DFT results

[one-shot HSE06 on r2SCAN+rVV10 orbitals and geometries] 5-cation-layer unsupported (001) slab of anatase TiO₂ (space group I41/amd), clean surface (remark: this method missed its lab check; the k-mesh can miss a band edge): ionisation energy from the bulk band edge (mean of both faces) = 7.92 eV